We ran HISS on the MoPt4 (100) surface [I4/m, #87] (9.3 Å thick film) and found that its density of states within about 0.2 eV of the Fermi energy is 0.559 states/eV per atom.

We ran r2SCAN on the AlB2-type TaB2 (10-11) surface [P6/mmm, #191] (4.1 Å thick film) and found that its density of states within about 0.2 eV of the Fermi energy is 0.227 states/eV per atom.

We ran HISS on the Sc6In2N (111) surface [Fm-3m, #225] (5.1 Å thick film) and found that its density of states within about 0.2 eV of the Fermi energy is 1.091 states/eV per atom.

When Ti3Zn2Ga [Cmmm, #65] is calculated with vdW-DF2, the density of states within about 0.2 eV of the Fermi energy is 0.947 states/eV per atom.

We ran r2SCAN on the Ag2Cu7 (11-20) surface [R-3, #148] (9.1 Å thick film) (remark: doubtful) and found that its density of states within about 0.2 eV of the Fermi energy is 0.316 states/eV per atom.

We ran r2SCAN on the full-Heusler TiPd2Sn (110) surface (9.0 Å thick film) and found that its density of states within about 0.2 eV of the Fermi energy is 0.828 states/eV per atom.

We ran BEEF-vdW on a film with its surfaces parallel to the (100) planes of HfAu4Ga (film thickness ca. 7 Å, Miller indices {110} referred to the underlying tetragonal lattice) (remark: doubtful) and found that its density of states within about 0.2 eV of the Fermi energy is 0.453 states/eV per atom.

When MnGa2S4 [R3m, #160] is calculated with rev-vdW-DF2, the density of states within about 0.2 eV of the Fermi energy is 0.305 states/eV per atom, the spin polarisation of the electronic states near the Fermi level is -5.06 % and the maximum local spin moment is 3.825 Bohr magnetons.

When the (101) surface of FeCo3Ga2 [P4/mmm] (8.1 Å film) is calculated with HSE06, the density of states within about 0.2 eV of the Fermi energy is 0.294 states/eV per atom, the spin polarisation of the electronic states near the Fermi level is -0.48 % and the maximum local spin moment is 3.368 Bohr magnetons.

We ran HSE06 on Sc4Pt3Ga [R-3m, #166] and found that its density of states within about 0.2 eV of the Fermi energy is 0.404 states/eV per atom.

When a film with its surfaces parallel to the (10-10) planes of Mg2Co3Ga (ca. 8 Å thick, in the ordered crystal's own setting, outermost Co sites occupied by Ru) is calculated with PBEsol, the density of states within about 0.2 eV of the Fermi energy is 1.010 states/eV per atom, the spin polarisation of the electronic states near the Fermi level is -45.18 % and the maximum local spin moment is 1.393 Bohr magnetons.

We ran r2SCAN on the Y3Sn7 (100) surface [Cmmm, #65] (4.4 Å thick film) (remark: doubtful) and found that its density of states within about 0.2 eV of the Fermi energy is 0.344 states/eV per atom.

We ran PBEsol on a (010) film of Ru2CuAl3 (about 12 Å thick ({110} on the underlying cubic axes), with W for the outermost Ru) and found that its density of states within about 0.2 eV of the Fermi energy is 0.449 states/eV per atom.

When a film with its surfaces parallel to the (100) planes of SrScP (slab thickness of about 10 Å, surface indexed in the ordered cell) is calculated with EV93, the density of states within about 0.2 eV of the Fermi energy is 0.816 states/eV per atom.

We ran r2SCAN+rVV10 on the LaRu2NiGa4 (10-10) surface [R-3m, #166] (4.8 Å thick film) and found that its density of states within about 0.2 eV of the Fermi energy is 0.729 states/eV per atom.

When a (010) film of AgF2 (about 11 Å thick, with I for the outermost F) is calculated with PBEsol, the density of states within about 0.2 eV of the Fermi energy is 0.632 states/eV per atom.

When the YNi4Ga2Al (11-20) surface [R-3m, #166] (8.0 Å thick film) is calculated with HISS, the density of states within about 0.2 eV of the Fermi energy is 0.418 states/eV per atom.

We ran PBEsol on a (001) film of SrMg2Ag (about 13 Å thick) (remark: doubtful) and found that its density of states within about 0.2 eV of the Fermi energy is 0.565 states/eV per atom.

We ran v2-sregTM on the CaY2As2 (100) surface [P4/mbm, #127] (3.9 Å thick film) and found that its density of states within about 0.2 eV of the Fermi energy is 1.468 states/eV per atom.

We ran BLYP on the Ag3Sn (100) surface [I4/mmm, #139] (8.4 Å thick film) (remark: doubtful: the k-mesh, or the interpolation on it, may be too coarse) and found that its density of states within about 0.2 eV of the Fermi energy is 0.423 states/eV per atom.

We ran MVS on ZnNbF6 [R-3] and found that its density of states within about 0.2 eV of the Fermi energy is 1.650 states/eV per atom.

When FeAl6Ge2 [P-62m] is calculated with r2SCAN, the density of states within about 0.2 eV of the Fermi energy is 0.290 states/eV per atom.

We ran HSE06 on Ti2CoGa [P4/mmm, #123] and found that its density of states within about 0.2 eV of the Fermi energy is 0.491 states/eV per atom and its mean Fermi speed is 2.026 10⁵ m/s.

When the Ti2NbRu6Al3 (10-10) surface [P-3m1, #164] (7.4 Å thick film) is calculated with rev-vdW-DF2, the density of states within about 0.2 eV of the Fermi energy is 0.745 states/eV per atom.

We ran LDA on the Zr3NiCu2Al3 (10-10) surface [P-62m, #189] (22.5 Å thick film) and found that its density of states within about 0.2 eV of the Fermi energy is 0.645 states/eV per atom.

We ran LDA on a 2D sheet of MnPdTe2 [R3m, #160] (1-layer-thick film) and found that its density of states within about 0.2 eV of the Fermi energy is 0.551 states/eV per atom, its spin polarisation of the electronic states near the Fermi level is 45.24 % and its maximum local spin moment is 3.592 Bohr magnetons.

When WPd8 [I4/mmm, #139] is calculated with TASK, the density of states within about 0.2 eV of the Fermi energy is 0.652 states/eV per atom.

When the Co6BSn2 (111) surface [Fm-3m, #225] (8.6 Å thick film) is calculated with r2SCAN+rVV10 (remark: doubtful), the density of states within about 0.2 eV of the Fermi energy is 0.663 states/eV per atom and the spin polarisation of the electronic states near the Fermi level is -26.99 %.

When AuSn2 [C2/c, #15] is calculated with HISS, the density of states within about 0.2 eV of the Fermi energy is 0.355 states/eV per atom.

When the SrCaAg2 (110) surface [P4/mmm, #123] (5.3 Å thick film) is calculated with r2SCAN, the density of states within about 0.2 eV of the Fermi energy is 0.810 states/eV per atom.

When CoSi [P2_1/c, #14] is calculated with LDA, the density of states within about 0.2 eV of the Fermi energy is 0.163 states/eV per atom.

We ran r2SCAN on the MnNi5Zn6 (001) surface [Immm, #71] (5.6 Å thick film) and found that its density of states within about 0.2 eV of the Fermi energy is 0.490 states/eV per atom, its spin polarisation of the electronic states near the Fermi level is -14.90 % and its maximum local spin moment is 3.783 Bohr magnetons.